Computed values

Compound & Space group & System & Functional & Result \\
\hline
Ti3Sn & Pm-3m, #221 & - & PBEsol+SOC & cell volume per atom 17.4 Å3/atom \\
ordered In0.75Al0.25As & P3m1, #156 & - & HSE06 hybrid DFT & calculated band-gap energy 0.82 eV \\
Au3Ag2 & C2/m, #12 & - & DFT (PBEsol) & density of states N(E) averaged over approximately EF ± 0.2 eV 0.265 states/eV per atom; GH 32.43 GPa; aggregate Young's modulus Y (VRH) 90.79 GPa; Poisson's ratio νH in the Hill approximation 0.400; polycrystalline longitudinal sound velocity 3.497 km s⁻¹; shear sound speed (polycrystalline) 1.428 km s⁻¹ \\
ordered Ga0.2Al0.8N & I4/m, #87 & at 8 GPa & DD-r2SCANH & calculated band-gap energy 5.76 eV \\